Simulation summary

With r²SCAN+D3(BJ), we obtain for InBNAs (Amm2) a ΔH<sub>f</sub> of -0.2 eV/atom.